Simulation summary

| formula | space group | theory | result |
|---|---|---|---|
| Sc3InN2 | P63/mmc | DFT (r2SCAN) | compliances at 0 K (S11 + S12) 3.11 1/TPa; compliances at 0 K (S13) -0.64 1/TPa; compliances at 0 K (S33) 4.26 1/TPa |
| InGaAs2 | I-42d | r²SCAN+rVV10 | compliances at 0 K (S11 + S12) 10.2 1/TPa; compliances at 0 K (S13) -5.21 1/TPa; compliances at 0 K (S33) 15.7 1/TPa |
| GaAlO3 | R32 | DFT (r2SCAN) | compliances at 0 K (S11 + S12) 1.85 1/TPa; compliances at 0 K (S13) -0.55 1/TPa; compliances at 0 K (S33) 2.68 1/TPa |
| SrV4O9 | P4/n | r²SCAN+U | compliances at 0 K (S11 + S12) 5.26 1/TPa; compliances at 0 K (S13) -4.67 1/TPa; compliances at 0 K (S33) 36.6 1/TPa |
| orthorhombic nickel monosilicide | Pnma | DFT (r2SCAN) | compliances at 0 K (S11) 6.44 1/TPa; compliances at 0 K (S22) 11.4 1/TPa; compliances at 0 K (S33) 6.79 1/TPa; compliances at 0 K (S12) -5.27 1/TPa; compliances at 0 K (S13) 0.68 1/TPa; compliances at 0 K (S23) -4.85 1/TPa |
| TaZn2 | P63/mmc | DFT (r2SCAN) | compliances at 0 K (S11 + S12) 3.07 1/TPa; compliances at 0 K (S13) -0.99 1/TPa; compliances at 0 K (S33) 3.86 1/TPa |
| Ca3Al3SbSi2O14 | P321 | DFT (r2SCAN) | compliances at 0 K (S11 + S12) 5.23 1/TPa; compliances at 0 K (S13) -1.77 1/TPa; compliances at 0 K (S33) 5.42 1/TPa |
| pyrophanite (manganese titanate) | R-3 | r²SCAN+U | compliances at 0 K (S11 + S12) 2.67 1/TPa; compliances at 0 K (S13) -1.13 1/TPa; compliances at 0 K (S33) 5.12 1/TPa |